Formula, Symmetry, Case, Theory, Remark, Result
cubic iridium, #225, "uniaxial deformation normal to the (100) planes, Poisson effect suppressed", RPBE, past the first instability in r2SCAN, Cauchy stress at 12% tensile strain 43.6 GPa; Cauchy stress at 15% tensile strain 48.0 GPa; Cauchy stress at 18% tensile strain 50.5 GPa; Cauchy stress at 21% tensile strain 51.5 GPa; Cauchy stress at 24% tensile strain 51.4 GPa; Cauchy stress at 27% tensile strain 50.6 GPa
N dangling bond (backed by two Ga and one Al) with O in place of the N near the interface of SiO2 on the polar faces of Al0.25Ga0.75N, -, "1.1 Å deep in Al0.25Ga0.75N, interface 2, N-face (000-1) Al0.25Ga0.75N/SiO2", HISS, one site in one model; shallow levels aren't counted, lowest-energy charge state over the entire Al0.25Ga0.75N bandgap 0.00 e
hydrogen-covered (110) surface of silicon, -, "reaction SiH3CH3(g) + H* → SiH2CH3* + H2(g) (exchange with a surface group; the molecule's Si atom gives one of its own H atoms to the leaving group, and takes the surface's) at a surface Si atom, slab area 1.25 nm² per cell", rev-vdW-DF2//r2SCAN+rVV10, not checked against measurements; a lower path may exist, "activation energy from the adsorbed state 2.40 eV; saddle-point energy relative to the reactant asymptote 2.17 eV; back-reaction barrier from the surface-bound products 2.34 eV; largest energy rise from any state to any later state along the reaction coordinate, including product desorption 2.40 eV"
amorphous Al2O3 with 7.2×10¹⁴ OH/cm², -, "reaction [C6H6N]* + MoO2Br2 → Br* + [C6H6N]MoO2Br at a full inhibitor layer of aniline (bound by aniline + OH* → C6H6N* + H2O; 4.5 per nm²), 1.11 nm² surface unit cell, gas-phase pressure of 10 Pa", transition-state theory on r2SCAN+rVV10, "not checked against measurements; from a constrained structure, not a true saddle; one patch of a glass that a learned potential made; the slab has a lower form; the top may be a constrained point on the way into the layer; with estimated vibrations", "Arrhenius activation energy at 400 °C, relative to the adsorbed state 1.47 eV; log10 of the prefactor of the reaction from the adsorbed state in s⁻¹ at 400 °C 12.2; log10 of the first-order rate constant for reaction of the adsorbed species, in s⁻¹, at 400 °C 1.2; log10 of the reaction probability at 400 °C -14.5"
amorphous SiO2 with 4.1×10¹⁴ OH/cm², -, "reaction [CH3O3S]* + HfCl4 → Cl* + [CH3O3S]HfCl3 at a full inhibitor layer of methanesulfonic acid (bound by MeSO3H + OH* → CH3SO3* + H2O; 3.4 per nm²), less one molecule per cell,, 1.45 nm² surface unit cell, gas-phase pressure of 10 Pa", transition-state theory on optB88-vdW//r2SCAN+rVV10, not checked against measurements; an unconfirmed saddle; one patch of a glass that a learned potential made; the separated products may be too high; the slab has a lower form; with estimated vibrations, "lg(r_net / s⁻¹) per site, competing pathways excluded, T = 150 °C -0.2; lg(r_net / s⁻¹) per site, competing pathways excluded, T = 250 °C -0.2; lg(r_net / s⁻¹) per site, competing pathways excluded, T = 350 °C -0.3"
reaction 2 RuCl4(g) + 17/3 SiH3N(CH3)2(g) → Ru2Si3(s) + 8/3 SiHCl3(g) + 17/3 CH3NCH2(g) + 10 H2(g), -, -, ωB97M-V with measured sublimation enthalpies and rev-vdW-DF2's formation energy of the solid, this method missed its lab check, ΔrH(298 K) -7.91 eV
interstitial O in non-crystalline InGaZnO4, -, "at a site where it rests at charge 0 as a peroxide ion, with O bonded to Ga at 1.86 Å, Ga at 2.25 Å, and O bonded to Zn at 1.92 Å", hybrid DFT (HSE06), "a learned potential made the glass; not checked against measurements, and a related check on crystals missed; the RPA puts such levels lower in energy; one site in one model; includes a lasting rearrangement of the glass", transition level (0/2-) below Ec 1.27 eV
"In-Ga-Zn oxide (amorphous, 5:1:3 metal atomic ratio)", -, "H atom (neighbours In at 1.71 Å (which has 3 O), In at 2.39 Å (5 O); nearest O at 2.37 and 2.43 Å) at an O vacancy holding two H (charge 0; as two H on metals; the missing O was bonded to 3 In and 1 Ga; nearest metals Ga at 1.9 Å, In at 2.3 Å, In at 2.3 Å, In at 2.4 Å and In at 3.5 Å)", LAK on r2SCAN geometries, "such values missed their lab check, which had only other elements; a learned potential made the glass", quadrupolar coupling C_Q(²H) 0.062 MHz; electric-field-gradient (EFG) asymmetry η 0.28
a-HfO2 with OH coverage of 6.7 nm⁻², -, "C atom (bonded to 3 H and C) of intact adsorbed EtSH, adsorbate coverage of 0.84 per nm²", r2SCAN+rVV10, "one small patch, and a learned potential made the glass", r(C-H) 1.09 Å; C–C bond length 1.52 Å; height h above the top non-H atom of the adsorbate-free slab -0.2 Å
"In-Ga-Zn oxide (amorphous, 4:2:3 metal atomic ratio)", -, "O atom (bonded to 3 Zn; to 1 Ga and 3 Zn without the defect; 3.91 Å from the defect) at interstitial H (charge -1; as a hydroxyl; nearest metals Zn at 2.4 Å, Zn at 2.6 Å, Ga at 2.7 Å, In at 2.8 Å and In at 2.8 Å)", DFT (r2SCAN), "such values missed their lab check; a learned potential made the glass; metals trap two of the electrons, and in HSE06 such forms are almost never as stable as charge +1", ¹⁷O quadrupole coupling constant (C_Q) 4.09 MHz; electric-field-gradient (EFG) asymmetry η 0.59
Ru, P63/mmc, Ga on Ru's site at the top of the slip by 1/3[1-100] on (0001), DFT (r2SCAN), -, "gallium Bader net charge at the nearest site to the fault plane 0.39 e; dNN(Ga), site closest to fault plane 2.631 Å; gallium Bader net charge away from the fault (bulk-like site) 0.44 e; nearest-neighbor distance of Ga far from the fault 2.669 Å; relaxation volume at a bulk-like site far from the fault plane 0.8 Å³"
"Mo(110), with half a layer of O in threefold hollows (2×1)", -, "N atom (in C6H16NSi; bonded to 2 C and Si) of reacted SiH3(NiPr2) (split into C6H16NSi (on O) and H (on Mo)), coverage 0.89 per nm²", r2SCAN on r2SCAN+rVV10 geometries, other products may be lower, ground-state QTAIM charge of N -1.56 e
non-crystalline In-Ga oxide of metal composition In:Ga = 1:1, -, "O atom (bonded to 2 In and 1 Ga; 3.95 Å from the defect) at an O vacancy holding one H (charge +1; as H on metal; the missing O was bonded to 2 In and 1 Ga; nearest metals In at 1.8 Å, In at 2.0 Å, Ga at 2.8 Å, In at 3.6 Å and Ga at 3.7 Å)", DFT (r2SCAN), "not checked against measurements; a learned potential made the glass; includes a lasting rearrangement of the glass; without the cell's charged background, about 0.2 eV higher per unit of positive charge; with the core hole its sign may differ", "initial-state O 1s binding energy relative to the average for oxygen in the defect-free film 0.04 eV; ΔEB(O 1s, initial state) with respect to the same site in the defect-free cell -0.34 eV"
cubic boron arsenide, #216, "P-for-B substitution, charge state +2", DFT (PBEsol), "from a small supercell, whose images affect the defect strongly", on-site IFC of P (isotropic) 16.8 eV/Å²
neutral F atom interacting with a neutral Fe atom in vacuum, -, "lowest-lying state found, classical elastic scattering, repulsive part of the interaction, vs. relative kinetic energy", scalar-relativistic r2SCAN, not checked against measurements, momentum transfer cross-section σmt at a collision energy of 100 eV 2.18 Å²; momentum transfer cross-section σmt at a collision energy of 300 eV 1.24 Å²; momentum transfer cross-section σmt at a collision energy of 1000 eV 0.620 Å²; momentum transfer cross-section σmt at a collision energy of 3000 eV 0.277 Å²
gas-phase ion-pair formation e⁻ + Ru(CO)3(PMe3) → Ru(CO)2(PMe3)⁻ + CO⁺ + e⁻, -, -, B2GP-PLYP-D3(BJ)//ωB97X-D3(BJ), not checked against measurements, thermodynamic threshold energy at 0 K 14.82 eV
regular aluminum-oxygen bond near the interface of amorphous ZrO2 on amorphous Al2O3, -, "1.0 Å into the amorphous Al2O3 from interface 1, total charge 0, reaction: Al-O + H2 → Al-H + H-O", HISS + transition-state theory with a kT/h prefactor, one path at one site in one model; not checked against measurements, "log10(k_forward [s⁻¹]), ZPE included, at 125 °C 10.4; log10(k_forward [s⁻¹]), ZPE included, at 400 °C 11.7; log10 of the reverse-reaction rate per second with zero-point vibrational energy correction, 125 °C 9.0; log10 of the reverse-reaction rate per second with zero-point vibrational energy correction, 400 °C 10.8"
"Cu adatom on Co(2 ML)/Cu(100), pseudomorphic", -, -, transition-state theory on RPBE with PBEsol's prefactor, "not checked against measurements; the added element's arrangement is assumed; the prefactor is assumed, and may be tenfold off", exchange rate per path with a surface atom at 25 °C 9.2e-05 s⁻¹; exchange rate per path with a surface atom at 100 °C 0.19 s⁻¹; exchange rate per path with a surface atom at 250 °C 1200 s⁻¹; exchange rate per path with a surface atom at 400 °C 150000 s⁻¹
cubic aluminum, #225, "free-standing 1.38 nm thick (111) film, 6-atomic-layer-thick film", DFT (r2SCAN), not checked against measurements, formation energy per atom relative to the parent bulk crystal at 0 K 0.134 eV/atom; effective surface energy γ_eff at 0 K (excess energy per nominal area) 0.93 J/m^2
SiH4* → SiH3* + H* on Si-terminated C54-TiSi2(111) with 8.8 Br/nm² preadsorbed, -, cell cross-section 1.36 nm^2, r2SCAN+rVV10//rev-vdW-DF2, "the same calculation in rev-vdW-DF2 missed its lab check on clean surfaces' barriers; the surface itself rearranges; the layer rearranges into a lower form than its reference; the layer has a lower arrangement that the search missed; the barrier may be too high, as the path starts above the reactants' lowest state; counts from the reactant's rearranged layer; the top may be too high, as its layer is in a higher form than the reactant's; the search may have missed a lower arrangement of the layer; may include a further rebuilding of the surface; the layer is metastable", forward activation barrier from the adsorbed reactant 1.15 eV
3C-silicon carbide, -, "Cu-for-C substitution, RTA at 300 K, 1×10²⁰ cm⁻³ defects in the +3 charge state, Cu displaced on relaxation into an interstitial–vacancy-like pair, without phonon–carrier scattering", r2SCAN + T-matrix and Boltzmann transport, this method missed its lab check on dopants that give free carriers; the defect's scattering is probably a little low; may not be converged in the phonon mesh, frequency below which phonons carry 50% of the heat 1.9 THz; mean free path below which phonons carry 50% of the heat 3900 nm
cubic titanium nitride, #225, "(375) face, unreconstructed, vicinal to N-ended (111), second lowest-energy edge termination in PBEsol at midway chemical potentials, whose least coordinated atom is N with 2 neighbours, stoichiometric", LDA on rescaled PBEsol geometries, not checked against measurements; may include a rearrangement that the flat terrace's cell can't make, surface energy (chemical potentials midway between the pure elements' limits) 4.41 J/m^2
"Si dangling bond bonded to two Si atoms and one Ge atom near the interface of a HfO2/SiO2 gate stack on strained Si0.75Ge0.25(001), Si0.75Ge0.25 at the in-plane lattice constant of Si", -, "0.4 Å into the Si0.75Ge0.25 from interface 1, the upper (001) face of Si0.75Ge0.25 against SiO2, total charge 0, reaction: Si-H → H in one of that atom's back bonds", RPBE, one path at one site in one model; the same calculation in HSE06 missed its lab check, forward activation energy 1.54 eV; backward barrier 0.29 eV; reaction energy ΔEr (EFS − EIS) 1.25 eV
the gas-phase dissociation AlBr3⁺ → AlBr2 + Br⁺, -, -, ωB97M-V//ωB97X-D3(BJ), not checked against measurements, ΔE of dissociation at 0 K 5.44 eV
"thermal ALD of IrAl on Al/Ir-terminated IrAl(110) from Ir(CH2CHCH2)(CO)3, then Al(CH3CH(CH2)CH3)3", -, "doses: 10 Pa for 2 s then 100 Pa for 10 s, with 5 s purges", a mean-field microkinetic model on RPBE//rev-vdW-DF2 (worse than guessing on published processes), "this model missed its lab check; growth from the precursor alone may be false; the model has no sink for the precursor's carbon, so any that stays limits growth; no growth of IrAl, with solid C favoured; that may be false, as this functional puts deposition too far uphill", net Al gain per ALD cycle at a substrate temperature of 100 °C 0.00 atoms/nm²; net Ir gain per ALD cycle at a substrate temperature of 100 °C 0.00 atoms/nm²; net Al gain per ALD cycle at a substrate temperature of 200 °C 0.00 atoms/nm²; net Ir gain per ALD cycle at a substrate temperature of 200 °C 0.00 atoms/nm²
polar dissociation of an isolated CoClBr2 molecule to CoClBr⁺ and Br⁻ by electron impact, -, -, r2SCAN-D4//ωB97X-D3(BJ), not checked against measurements, thermodynamic threshold energy at 0 K 8.47 eV
reaction Ni(dmap)2(g) + 1/2 Si2H6(g) → NiSi(s) + 2 CH3N(CH3)CH2C(CH3)O(g) + 5/2 H2(g), -, dmap: 1-dimethylamino-2-propoxide, r2SCAN+rVV10//rev-vdW-DF2, "this method missed its lab check, putting depositions too far uphill", "electronic energy change of the reaction, ΔE 0.18 eV; Gibbs free energy of reaction at 200 °C and 1 bar partial pressure of each gas -2.55 eV; Gibbs free energy of reaction at 300 °C and 1 bar partial pressure of each gas -3.03 eV; Gibbs free energy of reaction at 400 °C and 1 bar partial pressure of each gas -3.53 eV"
Si0.5Ge0.5(100)(2×1) at 1 ML H coverage (one H on each dimer atom), -, "reaction Si-H* + SiH4 → Si-SiH3* + H2, 1.22 nm² surface unit cell, gas-phase pressure of 10 Pa", transition-state theory on HSE06-D3(BJ)//r2SCAN+rVV10, r2SCAN+rVV10 missed its lab check on sticking probabilities; one random arrangement of the alloy; other bonds change too; with estimated vibrations, "log10 of the first-order rate constant for reaction of the adsorbed species, in s⁻¹, at 250 °C -9.4"
"H-terminated Si(001)-(2×1) apart from the reaction site, with one subsurface Sn atom directly below the reaction site", -, "reaction Ge2H6(g) → GeH3* + GeH3* (dissociative adsorption) at the two atoms of one dimer (bare Si and bare Si), periodic surface cell, 2.36 nm²", r2SCAN+rVV10, not checked against measurements, "adsorption energy prior to reaction, negative for binding -0.53 eV; reaction energy ΔE, separated reactants → product -2.62 eV"
single rhodium adatom on Rh(111) under a 1.5% biaxial compressive strain, -, -, DFT (PBEsol), not checked against measurements, hopping barrier along the easiest diffusion direction 0.156 eV
gas-phase reaction [WEt5]2 → 2 WEt5, -, -, ωB97M(2)//PBE0-D3(BJ), not checked against measurements; a ground state's spin is unsure; the dimer is a loose pair, ΔH_diss(298 K) 25.7 kJ/mol
crystalline InGaZnO4 (R3m) at a substitutional S doping level of 3.1×10²¹/cm³ (O-site fraction 6.25%), -, "crystal with Ga and Zn in separate layers, periodic array of neutral dopants, site beside 1 Ga and 3 Zn, at the undoped r2SCAN lattice, site symmetry 3m, no spin-orbit coupling", HSE06 on r2SCAN geometries, "not checked against measurements; another form is close in energy, and other methods may prefer it", "rms electron–impurity matrix element times supercell volume at momentum transfer 1.12 Å⁻¹, 2.69 eV from the band edge 32 eV Å³"